PET-MAD-S 1.6 (machine-learned potential) predicts that RaGa2H6 (space group R3m) has an E_form of -0.11 eV atom⁻¹.
SevenNet-l3i5 (machine-learned potential) gives MgPb2S2Se (space group Immm) an E_form of -0.77 eV atom⁻¹.
HSE06 hybrid DFT gives cubic MgZn3Se4 (space group P-43m) an E_form of -1.00 eV atom⁻¹.
DFT-LDA gives β-RbSiH3 an E_form of -0.23 eV atom⁻¹.
HSE06+D3(BJ) predicts that SbSeBr (space group P63mc) has an E_form of -0.51 eV atom⁻¹.
PET-OMAD-S (machine-learned potential) predicts that rhombohedral In4Ga3As7 (space group R3m) has an E_form of -0.22 eV atom⁻¹.
DFT (PBEsol) gives rhombohedral Mg3ZnS4 (space group R-3m) an E_form of -1.25 eV atom⁻¹.
PBEsol+D3 predicts that tetragonal Sr2CaSbBr3 (space group P4/mmm) has an E_form of -2.01 eV atom⁻¹.
r2SCAN+rVV10 gives rhombohedral CdSb2PbO6 (space group R3) an E_form of -1.23 eV atom⁻¹.
TM gives tetragonal KNaO (space group P4/nmm) an E_form of -1.19 eV atom⁻¹.
r2SCAN meta-GGA predicts that cubic CaMgIn2 (space group Fm-3m) has an E_form of -0.38 eV atom⁻¹.
revTPSS gives monoclinic Ti2HgI4 (space group C2/m) (remark: doubtful: it includes the strain energy of another functional's geometry) an E_form of -0.69 eV atom⁻¹.
r2SCAN meta-GGA predicts that monoclinic OsTlOCl4 (space group C2/m) (remark: doubtful: it includes the strain energy of another functional's geometry) has an E_form of -0.93 eV atom⁻¹.
PET-OMat-S (machine-learned potential) predicts that hexagonal CuCNTe (space group P6_3mc) has an E_form of 0.28 eV atom⁻¹.
DFT-LDA gives monoclinic In2CrN3 (space group C2/m) (remark: doubtful: it includes the strain energy of another functional's geometry) an E_form of -0.22 eV atom⁻¹.
HSE06 hybrid DFT gives orthorhombic Ni5AuSn2 (space group Amm2) (remark: doubtful: it includes the strain energy of another functional's geometry) an E_form of -0.09 eV atom⁻¹.
MS2 predicts that trigonal SrZrF6 (space group P312) (remark: doubtful: it includes the strain energy of another functional's geometry) has an E_form of -3.76 eV atom⁻¹.
r2SCAN meta-GGA predicts that monoclinic Tl2ZrCl4Br2 (space group C2/m) has an E_form of -1.69 eV atom⁻¹.
DFT (PBEsol) gives La2IrRh (space group Fm-3m) an E_form of -0.54 eV atom⁻¹.
rVV10 gives hexagonal WMo3Se8 (space group P-6m2) an E_form of -0.56 eV atom⁻¹.
DFT (PBEsol) predicts that orthorhombic Mg2ZnCd2O5 (space group Imm2) has an E_form of -1.74 eV atom⁻¹.
HSE06 hybrid DFT gives Na4TlI5 (space group Immm) an E_form of -1.33 eV atom⁻¹.
DFT (PBEsol) predicts that Ba2CaZn3O3S3 (space group R3) has an E_form of -1.84 eV atom⁻¹.
DFT (PBEsol) gives triclinic InBi2AsTa4O16 (space group P1) an E_form of -2.28 eV atom⁻¹.
rVV10 gives monoclinic ZnNS3 (space group C2/m) an E_form of 0.07 eV atom⁻¹.
BLYP predicts that rhombohedral LaAuMn2 (space group R3m) (remark: not the ground state; doubtful: it includes the strain energy of another functional's geometry) has an E_form of -0.02 eV atom⁻¹.
WC predicts that tetragonal LaAgMgIn4 (space group P4/mmm) has an E_form of -0.29 eV atom⁻¹.
HSE06 hybrid DFT gives tetragonal Zr4TiIn (space group P4/mmm) an E_form of -0.08 eV atom⁻¹.
HSE06 hybrid DFT gives cubic MgMo2Se4 (space group Fd-3m) (remark: not the ground state; doubtful: the cells may be in different spin or electronic states, so their differences needn't come from the stated change) an E_form of -0.71 eV atom⁻¹.
PET-OMAD-S (machine-learned potential) predicts that tetragonal Na4Zn (space group I4/mmm) has an E_form of 0.08 eV atom⁻¹.
MS1 predicts that W6MoSn (space group Pm-3) has an E_form of 0.27 eV atom⁻¹.
r2SCAN+SOC predicts that Y6InSnC2 (space group Fm-3m) has an E_form of -0.80 eV atom⁻¹.